{"compound": "HfGeO₄", "space_group": "P2₁/c, No. 14", "method": "MACE-MPA-0+D3(BJ) (machine-learned potential)", "G_Hill [GPa]": 101.0, "polycrystalline Young's modulus (Hill) [GPa]": 258.2, "highest Gamma-point phonon wavenumber of the calculated cell [cm-1]": 778.0, "VRH Poisson's ratio": 0.278, "polycrystalline longitudinal elastic wave velocity v_l [km/s]": 6.421, "polycrystalline shear wave velocity [km/s]": 3.560}
{"compound": "BN", "system": "(110) film, about 8 Å thick", "method": "DFT-LDA", "electron affinity (EA) [eV]": 4.57}
{"compound": "zinc-blende CdO", "system": "(110)-oriented surface, thickness t = 9.0 Å", "method": "PET-OMAD-S (machine-learned potential)", "E_surf [J/m^2]": 0.83, "expt.": "CdO (Fm-3m): mean surface energy 0.5 J/m² (rough surface enthalpy from heat of dissolution of powder, heat of solution calorimetry)"}
{"compound": "HfZrSn₂S₈", "space_group": "Pm, No. 6", "system": "2D form, 2-layer-thick film", "method": "r2SCAN+D3(BJ)", "cleaving energy [J/m^2]": 0.32}
{"compound": "TaNb4VN6", "space_group": "Amm2", "method": "r²SCAN", "average distance between V and its 6 nearest neighbours [Å]": 2.158}
{"compound": "Mg₂SnGeO₆", "space_group": "R3, No. 146", "method": "HSE06@PBE", "computed largest E_g near the Fermi energy [eV]": 4.888, "computed energy gap between occupied and unoccupied states [eV]": 4.888}
{"compound": "ordered Hf₀.₇₅Zr₀.₂₅O₂", "space_group": "I4̄2m, No. 121", "system": "neutral interstitial oxygen, vs. pure elements, 24 atoms/cell", "method": "DFT-LDA", "remark": "doubtful: it includes the strain energy of another functional's geometry", "E_form [eV]": 1.20}
{"compound": "Fe2P-type Pt₂Ge", "system": "(101̄0)-oriented surface, thickness t = 11.8 Å", "method": "GGA-PBE", "remark": "doubtful: it includes the strain energy of another functional's geometry", "E_surf [J/m^2]": 1.28}